Calculated properties

[TM] CaAuAl2(001) slab (Cmcm, orthorhombic), 7.0 Å thick: WF = 3.99 eV